| Crystal | Space group | Case | Method | Result |
|---|---|---|---|---|
| L12 Pd3V | - | +4.5% strain applied along the [001] axis | BEEF-vdW | net magnetic moment μ 0.35 μ_B/atom |
| tetragonal AgPdTi8Zn2 | I4/mmm | +0.5% strain applied along the [001] axis | DFT (r2SCAN) | computed electronic band gap 0.00 eV |
| trigonal CrF6Ga | P3 | - | vdW-DF2 | CBM effective mass 3.10 m_e |
| orthorhombic Na2NiO2 | Immm | -1.5% biaxial strain in (100), no Poisson relaxation | DFT (r2SCAN) | direction-averaged hole mass mh (harmonic mean) 3.397 m_e; strain energy per atom 3.531 meV/atom; average in-plane stress (tensile positive) -3.207 GPa |